GGA-PBEsol run on Nb4Co3Ir (I4/mmm, no. 139), -1.5% uniaxial strain along [110] (remark: without LO-TO splitting) finished: highest phonon wavenumber at q = 0 (without LO–TO splitting) = 279 cm-1
MACE-MPA-0 (machine-learned potential) run on IrPt4 (I4/m, no. 87), -2% uniaxial strain along [110] (remark: without LO-TO splitting) finished: highest phonon wavenumber at q = 0 (without LO–TO splitting) = 167 cm-1